First-principles data

formula & system & functional & energy of the S = 1 state relative to the S = 0 state [kJ/mol] \\
\hline
gaseous Zr(C16H29Si)(C7H7) (C16H29Si has SMILES Cc1c(C(C)C)c(C(C)C)c(C)[c-]1[Si](C)(C)C, C7H7 has SMILES C1=CC=C[CH-]C=C1) & from the crystal with space group Cmce, 4 formula units per primitive cell & r²SCAN on an unrelaxed geometry taken from a crystal & 179 \\